Simulation summary

According to r2SCAN meta-GGA, InAg4La (F-43m) has a lowest optical phonon at the zone centre (negative if imaginary) of 49.19 cm⁻¹.
At the DFT (PBEsol) level, Ti8Mo2NiPt (I4/mmm) (-1.5% biaxial strain in the (100) plane) shows a lowest optical phonon at the zone centre (negative if imaginary) of 46.37 cm⁻¹.
According to HSE06 hybrid DFT, NaLiSn2F6 (R3) has a lowest optical phonon at the zone centre (negative if imaginary) of 37.92 cm⁻¹.
According to DFT (PBEsol), ZrSr6O8 (Fm-3m) (P = 6 GPa) has a lowest optical phonon at the zone centre (negative if imaginary) of 72.35 cm⁻¹, a mean lattice thermal conductivity at 300 K of 7.239 W/(m K) and a mean lattice thermal conductivity at 300 K with a single isotope of each element of 7.265 W/(m K).
At the vdW-DF-cx level, IrNbGe (P-6m2) shows a lowest optical phonon at the zone centre (negative if imaginary) of 103.6 cm⁻¹.
According to DFT-LDA, Tl2Cu2Se3S (C2) (P = 4 GPa) has a lowest optical phonon at the zone centre (negative if imaginary) of 41.73 cm⁻¹.
According to PET-MAD-S 1.6 (machine-learned potential), In5Ga2As3Sb4 (R3m) has a lowest optical phonon at the zone centre (negative if imaginary) of 22.94 cm⁻¹, a mean lattice thermal conductivity at 300 K of 8.108 W/(m K), a lattice thermal conductivity across the c axis at 300 K of 8.849 W/(m K), a lattice thermal conductivity along the c axis at 300 K of 6.627 W/(m K) and a mean lattice thermal conductivity at 300 K with a single isotope of each element of 8.144 W/(m K).
At the HSE06 hybrid DFT level, SrLi2SiTe4 (I-42m) (+1.6% biaxial strain in the (001) plane) shows a lowest optical phonon at the zone centre (negative if imaginary) of 51.53 cm⁻¹.